Computed values

1. EuRh₂As₂ (I4/mmm), lattice parameters set to EuFe₂As₂ values: DFT (r2SCAN) (remark: doubtful) near-Fermi-level density of states (DOS, window half-width ≈ 0.2 eV) 0.658 states/eV per atom, spin polarisation in the vicinity of the Fermi level 19.91 %
2. AuAgGa₂ (Fm-3m), P = 3 GPa: revPBE near-Fermi-level density of states (DOS, window half-width ≈ 0.2 eV) 0.370 states/eV per atom, ⟨v_F⟩ 11.43 10⁵ m/s
3. MnS (P6₃/mmc), P = 2.5 GPa: DFT (LDA) (remark: doubtful) near-Fermi-level density of states (DOS, window half-width ≈ 0.2 eV) 0.309 states/eV per atom
4. Sn₃Si₅ (P3m1): r²SCAN+rVV10 near-Fermi-level density of states (DOS, window half-width ≈ 0.2 eV) 0.051 states/eV per atom
5. CoAl₄ (C2/m), P = 10 GPa: DFT (PBE) near-Fermi-level density of states (DOS, window half-width ≈ 0.2 eV) 0.404 states/eV per atom
6. Ge₃Sn₂C₃ (P3m1): DFT (PBEsol) near-Fermi-level density of states (DOS, window half-width ≈ 0.2 eV) 0.314 states/eV per atom
7. hexagonal BaVS₃: DFT (r2SCAN) near-Fermi-level density of states (DOS, window half-width ≈ 0.2 eV) 0.450 states/eV per atom, spin polarisation in the vicinity of the Fermi level 91.27 %, largest local magnetic moment (spin contribution) 1.245 μB
8. Zr₅CN₄ (C2/m): DFT (LDA) near-Fermi-level density of states (DOS, window half-width ≈ 0.2 eV) 0.305 states/eV per atom